Computed values

BaIn2P2 (P21/m), at 600 K by r²SCAN+rVV10 => median velocity of phonons carrying heat along the worst-conducting direction 1.1 km s⁻¹, median phonon lifetime (heat-carrying modes, minimum-κ direction) 9.7 ps
ThCu<sub>2</sub>K<sub>2</sub>S<sub>4</sub> (C2/m), at 300 K by r²SCAN => median velocity of phonons carrying heat along the worst-conducting direction 1.6 km s⁻¹, median phonon lifetime (heat-carrying modes, minimum-κ direction) 13 ps